Computed values

amorphous In-Ga-Zn-O (In:Ga:Zn = 1:1:2), O atom (bonded to 2 In and 2 Zn; 3.36 Å from the defect) at an O vacancy holding one H (charge +1; as H on metal; the missing O was bonded to 1 Ga and 2 Zn; nearest metals Ga at 1.8 Å, Zn at 2.0 Å, Zn at 2.5 Å, Zn at 3.5 Å and Zn at 3.7 Å) by HSE06 on r²SCAN geometries (remark: such values missed their lab check; a learned potential made the glass) -> ¹⁷O NMR quadrupolar coupling parameter C_Q 2.29 MHz
BaGe₃ (#194), r2SCAN-optimized geometry by HSE06 + Boltzmann transport with a constant mean free path (remark: not checked against measurements) -> orbital magnetoresistance with the field perpendicular to the current (three-axis average, field × mean free path = 100 T nm) 1.1 %, orbital magnetoresistance with the field perpendicular to the current (three-axis average, field × mean free path = 1000 T nm) 27 %, longitudinal orbital MR ratio [ρ(B) − ρ(0)]/ρ(0) at Bℓ = 100 T nm, three-axis mean 0.54 %, longitudinal orbital MR ratio [ρ(B) − ρ(0)]/ρ(0) at Bℓ = 1000 T nm, three-axis mean 11 %